Simulation summary

Compound; System; Functional; Remark; log10 of the Cu(111)/SiOCH uptake rate ratio at 150 °C; log10 of the Cu(111)/SiOCH uptake rate ratio at 250 °C; log10 of the Cu(111)/SiOCH uptake rate ratio at 350 °C
pristine Cu(111) against a methylated amorphous SiO2 model of SiOCH bearing 2.8 Si-CH3 and 1.4 OH groups per nm²; initial uptake of SiH3(NSi2H6) with no inhibitor, precursor partial pressure 10 Pa; transition-state theory on r2SCAN+rVV10 (no better than guessing on published processes); "this method missed its lab check on sticking probabilities; first steps on ideal surfaces, not a film's selectivity; one patch of a glass that a learned potential made; the slab may have a lower form; this approach missed its lab check on selectivity; uptake on Cu(111) may be too high"; 11.2; 10.2; 9.4